Computed values

| formula | symmetry | theory | cell volume per atom [Å3/atom] |
|---|---|---|---|
| Tb2NiRh2 | Cmce | DFT-r2SCAN | 18.8 |